First-principles data

- tetragonal Sn$_3$Cd$_3$Se$_5$Te [P4mm]: HSE06 (remark: doubtful: it includes the strain energy of another functional's geometry) formation energy -0.45 eV/atom
- Mn2Ir3Ge [P63/mmc]: r²SCAN (remark: not the ground state) formation energy -0.21 eV/atom
- rhombohedral Sn$_3$NO$_4$F$_3$ [R3]: r²SCAN mean atomic volume 17.2 Å3/atom
- rhombohedral ordered Ca$_3$Mo$_{0.5}$W$_{0.5}$O$_6$ [R-3]: LAK calculated minimum direct band gap 3.197 eV
- trigonal TiPt$_2$S$_3$Se$_3$ [P3m1]: rVV10 lowest zone-center optical phonon frequency (negative if imaginary) 26.85 cm^-1
- tetragonal cesium indium hydride (Cs$_2$InH$_5$) [P4/mmm]: HSE06 theoretical density 3.593 g/cm^3, mean distance to the closest neighbouring atom 2.242 angstrom, unit-cell edge length a 6.569 angstrom, cell length c 4.131 angstrom, mean first-shell distance at the H site 1.969 angstrom
- trigonal PbZn$_5$Se$_4$Te$_2$ [P3m1]: r²SCAN mean atomic volume 27.0 Å3/atom
- rhombohedral cesium rhodium sulfide (CsRhS$_2$) [R3m]: r²SCAN m$_h$* (harmonic average over directions) 1.237 m_e, G$_{VRH}$ 37.16 GPa, modulus of elasticity (Hill average) 94.55 GPa, c$_{11}$ 135.1 GPa, c$_{12}$ 48.40 GPa
- tetragonal carbon ditelluride [P4$_2$/mnm], at p = 1.5 GPa: TASK calculated minimum direct band gap 1.683 eV
- rhombohedral PTlF$_6$ [R-3]: TASK (remark: doubtful) m$_e$* 0.81 m_e
- orthorhombic intermetallic CaPdMn [Imma]: r²SCAN (remark: not the ground state) density of states within about 0.2 eV of the Fermi energy 0.636 states/eV per atom, spin polarisation in the vicinity of the Fermi level -50.79 %, maximum local spin moment 3.808 μ_B
- rhombohedral chromium manganese selenide (Cr$_3$MnSe$_8$) [R-3m], (0001) in-plane biaxial strain of -3%: rev-vdW-DF2 calculated band gap E$_g$ 0.00 eV